Computed values

Formula, Symmetry, Case, Method, Result
FeB-type HfSi, "Pnma, #62", -, "HSE06, intrinsic part, bands filled at 300 K", "spin-Hall conductivity (SHC) at the HSE06 level -1164 ħ/e S/cm; σSH (HSE06, spin ∥ spin current) 169 ħ/e S/cm"
B1 Mo1 W1(131) surface, "Fmmm, #69", -, DFT (PBEsol), work function φ 4.82 eV
ilmenite-type ZnGeO3, "R-3, #148", "temperature: 300, grain: 20, mass of: Zn, mass: 24.3", "Boltzmann equation in r2SCAN, with Zn's mass set to 24.3", "off-diagonal share of the phonon thermal conductivity at 300 K from r2SCAN Boltzmann transport with one atomic species assigned a different mass 4.00 %; four-phonon contribution to the total scattering rate of heat-carrying phonons at 300 K with one element's mass modified (BTE, r2SCAN) 8.0 %; phonon MFP at 50% κL accumulation at 300 K from the r2SCAN BTE with the atomic mass of one element modified 41.0 nm; lattice thermal conductivity along the a axis at 300 K from the Boltzmann transport equation in r2SCAN with the atomic mass of one element changed 13.97 W m-1 K-1; κl,b (300 K, BTE, r2SCAN, mass substitution on one element) 13.97 W m-1 K-1; phonon thermal conductivity in the c direction at 300 K from the BTE with r2SCAN force constants and one element assigned a different mass 8.95 W m-1 K-1"
Ca3 Co1 Nb2 O9, "P21/c, #14", -, DFT (r2SCAN), net spin moment 0.00 μB per atom